DFT results

[HSE06 hybrid DFT] Na3Ca2BiO6 (Fddd): calculated bandgap = 3.4 eV
[r²SCAN+rVV10] Rb5Au2OCl (Immm): valence-band separation E_v1 − E_v2 = 0.59 eV